| crystal | symmetry | method | bulk modulus [GPa] |
|---|---|---|---|
| Hf3Te2 | I4/mmm, #139 | r²SCAN+D4 | 50 |
| MnCoP | Pnma, #62 | r2SCAN | 172 |
| HfZrRu2 | Fm-3m, #225 | r2SCAN | 202 |
| PdSb7Te16F48 | P1, #1 | r²SCAN+rVV10 | 23 |
| SrAu5 | P6/mmm, #191 | r²SCAN+rVV10 | 113 |
| ThRuAsN | P4/nmm, #129 | r2SCAN | 115 |
| TiTa4W3 | Pmmm | PBEsol | 233 |
| LaRuAl4Ge2 | P4/mmm | r²SCAN+rVV10 | 100 |
| SrCa3Ti4O12 | Pm | r2SCAN | 158 |
| Pb5Bi4 | C2/m, #12 | r²SCAN+rVV10 | 42 |
| Gd3CoAl3Si2 | P-62m, #189 | r2SCAN | 94 |
| LiCo2Ga | I4/mmm, #139 | r2SCAN | 122 |
| Pd2Pt3 | I4/mmm, #139 | r2SCAN | 230 |
| K3Ta(O2)4 | I-42m | r2SCAN | 38 |
| Y6Al3O | Cmc21, #36 | r²SCAN+rVV10 | 60 |
| GdNi | Cmcm, #63 | r2SCAN | 75 |
| HgCN5H2 | P21/c, #14 | r²SCAN+rVV10 | 30 |
| Co2MnGe | Cmcm, #63 | r2SCAN | 195 |
| Hg3ZnS4 | I-42m, #121 | r²SCAN+rVV10 | 66 |
| ScAlB3 | R-3m, #166 | r2SCAN | 174 |
| Y7Cu16IrO32 | C2, #5 | r²SCAN+U | 166 |
| ScGa2 | P6/mmm, #191 | r2SCAN | 90 |
| CuPdSe2 | C2/m, #12 | r²SCAN+rVV10 | 65 |
| Ca24CrRu5O36 | P-3, #147 | r2SCAN | 119 |
| Au3Pb2 | Fdd2, #43 | r²SCAN+rVV10 | 83 |
| MnFe6Al5 | Cmmm, #65 | r2SCAN | 96 |
| orthorhombic SrSnO3 | Pnma | r²SCAN+rVV10 | 167 |
| ZnBe2S3 | Cmc21, #36 | r²SCAN+rVV10 | 92 |
| Pd8Al2Sb | C2/m, #12 | r2SCAN | 144 |
| Sr2Ti6O13 | C2/m | r²SCAN+U | 134 |
| Hg2GeSiP4 | I-4 | r²SCAN+rVV10 | 83 |
| TmPd5Si | P4/mmm, #123 | r2SCAN | 162 |